Simulation summary

## an isolated pair of neutral Zn and Pd atoms, lowest electronic state found, relative to the separate atoms
scalar-relativistic CCSD(T) results
remark: not checked against measurements
pair potential V(r) at r = 1.2 Å: 58.94 eV
pair potential V(r) at r = 1.3 Å: 36.79 eV
pair potential V(r) at r = 1.4 Å: 22.52 eV
pair potential V(r) at r = 1.5 Å: 13.47 eV
pair potential V(r) at r = 1.6 Å: 7.720 eV
pair potential V(r) at r = 1.8 Å: 1.809 eV

## an isolated pair of neutral V and W atoms, lowest electronic state found, relative to the separate atoms
scalar-relativistic r2SCAN results
remark: not checked against measurements
pair potential V(r) at r = 0.7 Å: 650.1 eV
pair potential V(r) at r = 0.8 Å: 365.6 eV
pair potential V(r) at r = 0.9 Å: 209.0 eV

## pair of neutral Ge and Hf atoms in vacuum, pair energy minus the sum of the isolated-atom energies, lowest state found
scalar-relativistic ωB97M-V results
remark: not checked against measurements; lacks spin-orbit coupling, which matters here
pair potential V(r) at r = 1 Å: 175.8 eV
pair potential V(r) at r = 1.1 Å: 111.7 eV
pair potential V(r) at r = 1.2 Å: 71.26 eV
pair potential V(r) at r = 1.3 Å: 45.64 eV
pair potential V(r) at r = 1.4 Å: 29.05 eV
pair potential V(r) at r = 1.5 Å: 18.27 eV

## pair of neutral S and Ag atoms in vacuum, pair energy minus the sum of the isolated-atom energies, lowest state found
scalar-relativistic ωB97M-V results
remark: not checked against measurements
pair potential V(r) at r = 0.6 Å: 794.1 eV
pair potential V(r) at r = 0.7 Å: 483.8 eV
pair potential V(r) at r = 0.8 Å: 290.5 eV
pair potential V(r) at r = 0.9 Å: 174.0 eV
pair potential V(r) at r = 1 Å: 106.4 eV
pair potential V(r) at r = 1.1 Å: 66.59 eV

## pair of neutral Al and W atoms in vacuum, pair energy minus the sum of the isolated-atom energies, lowest state found
scalar-relativistic PBE0 results
remark: not checked against measurements
pair potential V(r) at r = 0.25 Å: 9066.8 eV
pair potential V(r) at r = 0.3 Å: 5755.2 eV
pair potential V(r) at r = 0.35 Å: 3844.2 eV
pair potential V(r) at r = 0.4 Å: 2674.5 eV
pair potential V(r) at r = 0.45 Å: 1909.7 eV
pair potential V(r) at r = 0.5 Å: 1383.0 eV

## an isolated pair of neutral Li and Cr atoms, lowest electronic state found, relative to the separate atoms
scalar-relativistic Hartree-Fock results
remark: not checked against measurements
pair potential V(r) at r = 0.07 Å: 9115.0 eV
pair potential V(r) at r = 0.1 Å: 5388.7 eV
pair potential V(r) at r = 0.125 Å: 3798.4 eV
pair potential V(r) at r = 0.15 Å: 2816.2 eV
pair potential V(r) at r = 0.2 Å: 1685.0 eV
pair potential V(r) at r = 0.25 Å: 1068.8 eV

## an isolated pair of neutral Cu and Ba atoms, lowest electronic state found, relative to the separate atoms
scalar-relativistic PBE0 results
remark: not checked against measurements
pair potential V(r) at r = 0.3 Å: 9638.1 eV
pair potential V(r) at r = 0.35 Å: 6485.2 eV
pair potential V(r) at r = 0.4 Å: 4545.7 eV
pair potential V(r) at r = 0.45 Å: 3193.3 eV
pair potential V(r) at r = 0.5 Å: 2283.3 eV
pair potential V(r) at r = 0.6 Å: 1258.9 eV

## pair of neutral Y and Re atoms in vacuum, pair energy minus the sum of the isolated-atom energies, lowest state found
scalar-relativistic LDA results
remark: not checked against measurements
pair potential V(r) at r = 0.8 Å: 598.5 eV
pair potential V(r) at r = 0.9 Å: 359.8 eV
pair potential V(r) at r = 1 Å: 217.5 eV

## an isolated pair of neutral Zr and Cs atoms, lowest electronic state found, relative to the separate atoms
scalar-relativistic r2SCAN results
remark: not checked against measurements; r2SCAN's free Zr atom has a configuration that isn't the lowest in CCSD(T)
pair potential V(r) at r = 1.8 Å: 14.38 eV
pair potential V(r) at r = 2 Å: 6.446 eV
pair potential V(r) at r = 2.2 Å: 2.665 eV
pair potential V(r) at r = 2.4 Å: 0.939 eV
pair potential V(r) at r = 2.6 Å: 0.120 eV
pair potential V(r) at r = 2.8 Å: -0.288 eV

## pair of neutral Br and Sr atoms in vacuum, pair energy minus the sum of the isolated-atom energies, lowest state found
scalar-relativistic Hartree-Fock results
remark: not checked against measurements
pair potential V(r) at r = 2.2 Å: -0.691 eV
pair potential V(r) at r = 2.4 Å: -2.421 eV

## an isolated pair of neutral Na and Y atoms, lowest electronic state found, relative to the separate atoms
scalar-relativistic Hartree-Fock results
remark: not checked against measurements
pair potential V(r) at r = 3 Å: 0.344 eV

## pair of neutral Na and La atoms in vacuum, pair energy minus the sum of the isolated-atom energies, lowest state found
scalar-relativistic r2SCAN results
remark: not checked against measurements; r2SCAN's free La atom has a configuration that isn't the lowest in CCSD(T)
pair potential V(r) at r = 2.6 Å: 0.131 eV
pair potential V(r) at r = 2.8 Å: -0.190 eV

## pair of neutral Cu and Y atoms in vacuum, pair energy minus the sum of the isolated-atom energies, lowest state found
scalar-relativistic LDA results
remark: not checked against measurements
pair potential V(r) at r = 1.2 Å: 42.91 eV
pair potential V(r) at r = 1.3 Å: 26.33 eV
pair potential V(r) at r = 1.4 Å: 15.89 eV
pair potential V(r) at r = 1.5 Å: 9.327 eV
pair potential V(r) at r = 1.6 Å: 5.206 eV
pair potential V(r) at r = 1.8 Å: 0.681 eV

## pair of neutral Tc and La atoms in vacuum, pair energy minus the sum of the isolated-atom energies, lowest state found
scalar-relativistic LDA results
remark: not checked against measurements
pair potential V(r) at r = 0.8 Å: 638.0 eV
pair potential V(r) at r = 0.9 Å: 399.3 eV
pair potential V(r) at r = 1 Å: 247.2 eV
pair potential V(r) at r = 1.1 Å: 150.7 eV
pair potential V(r) at r = 1.2 Å: 90.14 eV
pair potential V(r) at r = 1.3 Å: 52.35 eV

## pair of neutral Cl and Ar atoms in vacuum, pair energy minus the sum of the isolated-atom energies, lowest state found
scalar-relativistic CCSD(T) results
remark: not checked against measurements; less sure, as one determinant describes the pair poorly
pair potential V(r) at r = 0.25 Å: 3931.1 eV

## pair of neutral Na and Ca atoms in vacuum, pair energy minus the sum of the isolated-atom energies, lowest state found
scalar-relativistic r2SCAN results
remark: not checked against measurements
pair potential V(r) at r = 0.125 Å: 11007.1 eV
pair potential V(r) at r = 0.15 Å: 8045.0 eV
pair potential V(r) at r = 0.2 Å: 4653.6 eV
pair potential V(r) at r = 0.25 Å: 2916.5 eV
pair potential V(r) at r = 0.3 Å: 1960.2 eV
pair potential V(r) at r = 0.35 Å: 1399.2 eV

## pair of neutral Mg and Xe atoms in vacuum, pair energy minus the sum of the isolated-atom energies, lowest state found
scalar-relativistic ωB97M-V results
remark: not checked against measurements
pair potential V(r) at r = 0.2 Å: 11282.7 eV
pair potential V(r) at r = 0.25 Å: 6966.8 eV
pair potential V(r) at r = 0.3 Å: 4644.5 eV
pair potential V(r) at r = 0.35 Å: 3232.3 eV
pair potential V(r) at r = 0.4 Å: 2288.3 eV
pair potential V(r) at r = 0.45 Å: 1659.5 eV

## pair of neutral Mn and Te atoms in vacuum, pair energy minus the sum of the isolated-atom energies, lowest state found
scalar-relativistic CCSD(T) results
remark: not checked against measurements
pair potential V(r) at r = 0.3 Å: 8219.9 eV
pair potential V(r) at r = 0.35 Å: 5555.3 eV
pair potential V(r) at r = 0.4 Å: 3898.3 eV
pair potential V(r) at r = 0.45 Å: 2821.8 eV
pair potential V(r) at r = 0.5 Å: 2051.8 eV
pair potential V(r) at r = 0.6 Å: 1103.2 eV

## an isolated pair of neutral Zn and Cs atoms, lowest electronic state found, relative to the separate atoms
scalar-relativistic LDA results
remark: not checked against measurements
pair potential V(r) at r = 0.3 Å: 9784.7 eV
pair potential V(r) at r = 0.35 Å: 6593.4 eV
pair potential V(r) at r = 0.4 Å: 4627.5 eV
pair potential V(r) at r = 0.45 Å: 3254.5 eV
pair potential V(r) at r = 0.5 Å: 2335.7 eV
pair potential V(r) at r = 0.6 Å: 1297.7 eV

## pair of neutral F and Zn atoms in vacuum, pair energy minus the sum of the isolated-atom energies, lowest state found
scalar-relativistic PBE0 results
remark: not checked against measurements
pair potential V(r) at r = 0.45 Å: 718.4 eV
pair potential V(r) at r = 0.5 Å: 517.8 eV
pair potential V(r) at r = 0.6 Å: 287.1 eV
pair potential V(r) at r = 0.7 Å: 169.7 eV
pair potential V(r) at r = 0.8 Å: 103.3 eV
pair potential V(r) at r = 0.9 Å: 61.64 eV

## pair of neutral H and Cs atoms in vacuum, pair energy minus the sum of the isolated-atom energies, lowest state found
scalar-relativistic r2SCAN results
remark: not checked against measurements
pair potential V(r) at r = 0.25 Å: 736.0 eV
pair potential V(r) at r = 0.3 Å: 497.0 eV
pair potential V(r) at r = 0.35 Å: 348.4 eV
pair potential V(r) at r = 0.4 Å: 253.5 eV
pair potential V(r) at r = 0.45 Å: 190.8 eV
pair potential V(r) at r = 0.5 Å: 147.1 eV

## isolated neutral Zr–Zr atom pair, pair energy minus the sum of the isolated-atom energies, lowest state found
scalar-relativistic CCSD(T) results
remark: not checked against measurements
pair potential V(r) at r = 1.6 Å: 9.645 eV
pair potential V(r) at r = 1.8 Å: 1.207 eV
pair potential V(r) at r = 2 Å: -1.892 eV
pair potential V(r) at r = 2.2 Å: -2.763 eV

## an isolated pair of neutral P and Os atoms, lowest electronic state found, relative to the separate atoms
scalar-relativistic r2SCAN results
remark: not checked against measurements
pair potential V(r) at r = 0.25 Å: 10550.1 eV
pair potential V(r) at r = 0.3 Å: 6731.3 eV
pair potential V(r) at r = 0.35 Å: 4512.0 eV
pair potential V(r) at r = 0.4 Å: 3133.6 eV
pair potential V(r) at r = 0.45 Å: 2218.7 eV
pair potential V(r) at r = 0.5 Å: 1596.8 eV

## pair of neutral Ga and Ag atoms in vacuum, pair energy minus the sum of the isolated-atom energies, lowest state found
scalar-relativistic ωB97M-V results
remark: not checked against measurements
pair potential V(r) at r = 0.3 Å: 9067.4 eV
pair potential V(r) at r = 0.35 Å: 6062.3 eV
pair potential V(r) at r = 0.4 Å: 4230.2 eV
pair potential V(r) at r = 0.45 Å: 3054.9 eV
pair potential V(r) at r = 0.5 Å: 2181.4 eV
pair potential V(r) at r = 0.6 Å: 1155.6 eV